Simulation summary

formula; symmetry; system; theory; result
ordered Sn0.5Si0.25Ge0.25O2; P1; (010) biaxial strain, ε∥ = +1.6%, ε⊥ = 0; r2SCAN; "energy relative to the unstrained cell 1.620 meV/atom; mean in-plane stress, positive in tension 0.889 GPa"
ordered In0.5Ga0.5S0.5Se0.5; P-3m1; under biaxial strain of +2.4% in the (0001) plane; PET-MAD-S 1.6+D3(BJ) (machine-learned potential); volume 26 Å³ per atom